Within hybrid DFT (HSE06), Zn in place of Ga at the interface of Ag(110) on GaAs(110) (2.2×10¹⁴ per cm²) (remark: an idealized interface; the same calculation in r2SCAN failed its lab check on Si and Ge) is found to have an n-type Schottky barrier height of 0.86 eV and a hole barrier height of 0.49 eV.
a hafnium nitride (100) contact on KTbS2(10-11) was studied in r2SCAN+rVV10 with HSE06 band edges (remark: this method failed a lab check: a barrier's change between two metals on one substrate; 4f levels left out), where its electron barrier height equals 0.28 eV and its hole barrier height equals 2.86 eV.
Within r2SCAN with hybrid band edges, a-P0.6Ti0.4O2.3 on 4H-SiC (remark: a learned potential made the glass; this method failed a lab check: barrier for electrons) is found to have a conduction band offset (P0.6Ti0.4O2.3 relative to 4H-SiC) of 1.046 eV.
HfNi2Si2 on In2AsP(001) was studied in r2SCAN with HSE06 band edges (remark: this method failed its lab check), where its electron barrier height equals 0.12 eV and its hole barrier height equals 0.63 eV.
the aluminum nitride (10-10)/NbAu2 interface was studied in r2SCAN with HSE06 band edges (remark: this method failed its lab check), where its electron barrier height equals 2.93 eV and its hole barrier height equals 2.68 eV.
Within r2SCAN+rVV10 with HSE06 band edges, Ccce AuSn4(010) on P4mm BaTiO3(100) (remark: this method failed a lab check: a barrier's change between two metals on one substrate) is found to have an electron barrier height of 0.11 eV and a hole barrier height of 3.18 eV.
Within r2SCAN+rVV10 with HSE06 band edges, a Ta2AlC(0001) contact on magnesium oxide (100) (remark: this method failed a lab check: a barrier's change between two metals on one substrate) is found to have an electron barrier height of 3.04 eV and a hole barrier height of 3.65 eV.
Within r2SCAN with HSE06 band edges, NiGe on AlGaSb2(110) (remark: this method failed a lab check: a barrier's change between two contacts on one III–V crystal; this method failed a lab check: a barrier's change between two nitrides or other such compounds on Si or Ge) is found to have an electron barrier height of 0.31 eV and a hole barrier height of 0.54 eV.